Calculated properties

| Formula | Space group | Functional | Result |
|---|---|---|---|
| Mg2Pd6BP | P-1 | r2SCAN meta-GGA | real relative permittivity (n² − k²) at 633 nm -0.14; imaginary part of the dielectric function at 633 nm 18 |
| Cu10ScZr | Pmmm | r2SCAN meta-GGA | 400–700 nm absorption cross section per volume of a sphere in water in the small-particle limit 20 μm²/μm³; 700–1350 nm absorption cross section per volume of a sphere in water in the small-particle limit 4.3 μm²/μm³ |
| O6RhSbSr2 | P2_1/c | r2SCAN meta-GGA | Pugh's ratio B/G 2.24; longitudinal acoustic velocity 6.36 km/s; transverse sound velocity 3.36 km/s; vm 3.76 km/s; Debye temperature TD 481 K; amorphous limit of the lattice thermal conductivity 1.3 W/(m K) |
| Ca4AuIn3 | P4/mmm | r2SCAN meta-GGA | Bader partial charge averaged over Ca sites 1.33 e; Bader partial charge averaged over Au sites -1.55 e; Bader partial charge averaged over In sites -1.25 e |
| N6Sc3YZr2 | C2/m | r2SCAN meta-GGA | 400–700 nm absorption cross section per volume of a sphere in water in the small-particle limit 9.8 μm²/μm³; 700–1350 nm absorption cross section per volume of a sphere in water in the small-particle limit 34 μm²/μm³ |
| Cl6MnNi2 | C2/m | r²SCAN+U+rVV10 | Bader partial charge averaged over Ni sites 1.17 e; Bader partial charge averaged over Mn sites 1.44 e; Bader partial charge averaged over Cl sites -0.63 e |
| Hf3NZn3 | Fd-3m | r2SCAN meta-GGA | imaginary part of the interband dielectric function at 3 eV 8.5; imaginary part of the interband dielectric function at 5 eV 9.8 |
| HfNi2Zr | Amm2 | r2SCAN meta-GGA | shortest Ni–Ni distance 2.61 Å; shortest Hf–Ni bond length 2.65 Å; shortest Zr–Ni bond length 2.65 Å |
| half-Heusler HfIrBi | F-43m | r2SCAN meta-GGA | mean atomic volume 22 Å3/atom |
| Bi7O18Ta3 | C2/m | r2SCAN meta-GGA | n-type DOS effective mass 3.7 m0; conduction band effective density of states Nc at 300 K 1.8e+20 per cm³; CB1–CB2 separation 0.05 eV; hole effective mass mp* 3.8 m0; m*_DOS,h 3.5 m0; effective valence band density of states (300 K) 1.6e+20 per cm³ |
| CPtRuY2 | P4/mmm | r2SCAN meta-GGA | EFG Vzz (C) -3.54 ×10²¹ V/m²; EFG asymmetry parameter η at the C site 0.00 |
| CaFe5O7 | P2_1/m | r²SCAN+U | effective electron mass in the c direction 0.99 m0 |
| AgFe4Pt5 | P4/mmm | r2SCAN meta-GGA | imaginary part of the interband dielectric function at 0.5 eV 33; imaginary part of the interband dielectric function at 0.75 eV 27; imaginary part of the interband dielectric function at 1 eV 22; imaginary part of the interband dielectric function at 1.25 eV 23; imaginary part of the interband dielectric function at 1.5 eV 25; imaginary part of the interband dielectric function at 2 eV 26 |
| Ho3Pt | Pnma | r2SCAN meta-GGA | Bader partial charge averaged over Ho sites 0.91 e; Bader partial charge averaged over Pt sites -2.74 e |
| Ga2MgPt2Zn2 | R-3m | r2SCAN meta-GGA | lightness (L*) 83; CIELAB a* 10; CIE 1976 b* coordinate 18; CIELAB chroma 20 |
| CGaTa2 | R3m | r2SCAN meta-GGA | 450 nm reflectance 46 %; 550 nm reflectance 47 %; 633 nm reflectance 51 %; 650 nm reflectance 53 % |
| RbGaPaCl6 | P-31c | r²SCAN+rVV10 | E above hull 93 meV/atom; energy of cohesion 4.01 eV atom⁻¹; crystallographic density Dx 3.40 g/cm³; spin-orbit-corrected formation energy per atom -1.945 eV atom⁻¹ |
| Au2NiSc8 | C2/m | r2SCAN meta-GGA | magnitude of ms(Ni) with SOC 0.53 μB; net spin magnetic moment including spin–orbit interaction 2.02 μB per formula unit |
| PuNiIr | Imma | r2SCAN meta-GGA | μ_0M_s 1.15 T; electron spin polarisation at εF 43 % |
| BaNi3Sb2 | C2/m | r2SCAN meta-GGA | worst-axis resistivity scaling figure of merit ρ0 × λ 97.5 ×10⁻¹⁶ Ω m² |
| Bi4TaO8Cl | P4/mmm | r²SCAN + spin-orbit coupling | spin-orbit-induced spin splitting in the valence band 0.00 meV; linear spin-splitting coefficient for holes 0.00 eV Å; magnitude of the conduction-band spin splitting 0.00 meV; conduction band spin splitting parameter αc 0.00 eV Å |
| B4Cr2W | Immm | r²SCAN + spin-orbit coupling | magnetocrystalline anisotropy constant 1.31 MJ/m³; magnetic anisotropy ΔE 0.25 meV per magnetic atom |
| Ba2In2Sn7 | C2/m | r2SCAN meta-GGA | worst-axis resistivity scaling figure of merit ρ0 × λ 47.5 ×10⁻¹⁶ Ω m² |
| Cu3Si | Cmcm | r2SCAN meta-GGA | worst-axis resistivity scaling figure of merit ρ0 × λ 12.2 ×10⁻¹⁶ Ω m² |